Calculated properties

PET-OMat-S (machine-learned potential) predicts that Ni3Sn2Sb2 (space group Cm) has an energy of formation of -0.21 eV per atom.

DFT (r2SCAN) gives In2GaSb3 (space group P3m1, No. 156) (remark: doubtful: it includes the strain energy of another functional's geometry) an energy of formation of -0.21 eV per atom.

DFT (LDA) gives BAlSbAs (space group Pm) (1 + 1 superlattice) an energy of formation of 0.17 eV per atom.

RPBE gives BaAuBi (space group P63/mmc) an energy of formation of -0.83 eV per atom.

DFT-PBE gives TiVGe2 (space group Immm, No. 71) (remark: doubtful: it includes the strain energy of another functional's geometry) an energy of formation of -0.29 eV per atom.

DFT-PBE gives AgCuIn2Se2S2 (space group C2, No. 5) (SL with (m, n) = (1, 1)) an energy of formation of -0.44 eV per atom.

DFT-PBE gives YGaSc4N6 (space group P2/m) (1 + 1 superlattice) an energy of formation of -1.51 eV per atom.

WC gives Be2YNbSiGe (space group P3m1, No. 156) (SL with (m, n) = (1, 1)) (remark: doubtful: it includes the strain energy of another functional's geometry) an energy of formation of -0.56 eV per atom.